{"formula": "Rh2Ni3", "sg": "Immm, no. 71", "case": "-1.5% equibiaxial strain in (100)", "xc": "r2SCAN", "calculated band-gap energy [eV]": 0.00}
{"formula": "Mg3Zn3S2Se2Te2", "sg": "C2, no. 5", "xc": "HSE06", "highest Γ-point phonon frequency of the simulation cell [1/cm]": 320.6, "formation energy referenced to the Imm2 phases of Mg3SSeTe and Zn3SSeTe [meV per atom]": -13.74}
{"formula": "WS2", "sg": "R-3m, no. 166", "xc": "rVV10", "near-Fermi-level density of states (DOS, window half-width ≈ 0.4 eV) [states/eV per atom]": 0.444, "highest Γ-point phonon frequency of the simulation cell [1/cm]": 362.4}
{"formula": "CaZrO3", "sg": "R-3, no. 148", "xc": "r2SCAN", "average electron effective mass [m_e]": 1.95}
{"formula": "Sc2SbTe", "sg": "R-3m", "xc": "r2SCAN", "volume per atom [Å³ per atom]": 25.6}
{"formula": "ZrTiSe6", "sg": "Pm, no. 6", "xc": "rVV10", "near-Fermi-level density of states (DOS, window half-width ≈ 0.4 eV) [states/eV per atom]": 0.173, "VRH shear modulus G [GPa]": 17.90, "VRH-averaged elastic modulus E [GPa]": 46.03, "highest Γ-point phonon frequency of the simulation cell [1/cm]": 301.3, "Voigt-Reuss-Hill Poisson ratio ν_VRH": 0.286}
{"formula": "CoAg5", "sg": "Cmmm, no. 65", "xc": "PET-OMat-S (machine-learned potential)", "remark": "not the ground state", "volume per atom [Å³ per atom]": 16.8}
{"formula": "LiZn2AlO4", "sg": "I-42m, no. 121", "xc": "LC-ωPBE", "calculated lowest direct bandgap [eV]": 9.757}
{"formula": "InAlGa2O6", "sg": "Cm, no. 8", "xc": "PBEsol", "calculated band-gap energy [eV]": 2.19}
{"formula": "TiZrIn", "sg": "P63/mmc", "xc": "PBEsol", "calculated band-gap energy [eV]": 0.00}
{"formula": "ScGe2NbO8", "sg": "I-4m2, no. 119", "xc": "PBEsol", "E_f [eV atom⁻¹]": -2.36}
{"formula": "GaAl4As4P", "sg": "I-4m2, no. 119", "xc": "r2SCAN", "lattice thermal conductivity at 300 K, averaged over x, y and z [W/(m K)]": 38.19, "lattice contribution to the thermal conductivity normal to the c axis at 300 K [W/(m K)]": 45.52, "average lattice thermal conductivity of the isotopically pure crystal at 300 K [W/(m K)]": 38.50}
{"formula": "InAlP2", "sg": "P3m1, no. 156", "case": "+1.5% equibiaxial strain in (0001)", "xc": "HSE06", "calculated lowest direct bandgap [eV]": 2.275, "experimental value": "Al0.5In0.5P (alloy, F-43m): smallest direct gap 2.61 eV (film, 6e+17 carriers per cm³, p-type cladding layer in laser structure, photoreflectance)"}
{"formula": "Bi4Sb2Se3", "sg": "P-3m1, no. 164", "case": "at the lattice parameters of Bi4As2Se3", "xc": "LDA", "lowest q = 0 optical phonon frequency ν_opt (minus sign if imaginary) [1/cm]": 32.48}
{"formula": "ZnAl2SiN4", "sg": "I-42m, no. 121", "xc": "DD-RSH-CAM", "calculated lowest direct bandgap [eV]": 5.687}
{"formula": "In4TeSe2S", "sg": "Cm", "xc": "HSE06+D3(BJ)", "calculated band-gap energy [eV]": 1.12}